Q: What does r2SCAN give for vacancy-assisted diffusion of substitutional Cl on S sites in zinc-blende ZnS (path: the lowest for long-range travel, charge +1) (remark: a rival form or path lies close; not checked against measurements)?
A: The lowest principal value of the migration dipole tensor, P_saddle − ⟨P_ground⟩ with the ground state averaged over its orientations (positive when it dilates the lattice) is 8.9 eV, the middle eigenvalue of ΔP = P_saddle − ⟨P_ground state⟩, with ⟨ ⟩ the average over orientations (positive for lattice expansion) is 13.5 eV and the max. principal value of the migration dipole tensor, transition state minus orientational average of the ground state (> 0 for expansion) is 22.1 eV.

Q: What does harmonic transition-state theory on r2SCAN+rVV10//rev-vdW-DF2 give for the step in which adsorbed CH₃N(CH)CH₃ and adsorbed O react to give adsorbed CH₃N(C)CH₃ and adsorbed OH on Ru(0001) (remark: the same calculation in rev-vdW-DF2 missed its lab check on barriers)?
A: The log10(k_f/s⁻¹) at 200 °C, per site at unit coverages is 1.1, the log10(k_f/s⁻¹) at 300 °C, per site at unit coverages is 3.3, the log10(k_f/s⁻¹) at 400 °C, per site at unit coverages is 4.9 and the lg(k_rev/s⁻¹) at 300 °C, site-normalised, unit coverages is 2.6.

Task: estimate the rev-vdW-DF2 on r2SCAN+rVV10 geometries result for the reaction Si-OH + NH3 → Si-NH2 + H2O of one molecule with one Si-OH bond in amorphous SiO₂ (OH/Si = 1/6, modeled as Si₃₆O₇₅H₆) (single site chosen for a low-energy product: bond length 1.62 Å, Si under attack bound to 4 O, departing O bound to 1 H and 1 Si with a bond angle of 114°) (remark: the same calculation in r2SCAN+rVV10 missed its lab check on reaction energies; the glass is a bond-switching model).
Answer: reaction energy E_rxn (w.r.t. the isolated molecule and bare glass, by-product outgassed, negative if downhill) 0.35 eV

Task: estimate the HSE06 + Boltzmann transport with a constant mean free path result for hexagonal Laves phase TaCr₂ (at the r2SCAN equilibrium geometry) (remark: not checked against measurements).
Answer: transverse ordinary magnetoresistance Δρ/ρ_0 (three-axis mean, B × mean free path = 100 T·nm) 1.1 %, transverse ordinary magnetoresistance Δρ/ρ_0 (three-axis mean, B × mean free path = 1000 T·nm) 27 %, orbital Δρ/ρ (B ∥ I, three-axis average, Bℓ = 100 T nm) 0.28 % and orbital Δρ/ρ (B ∥ I, three-axis average, Bℓ = 1000 T nm) 6.0 %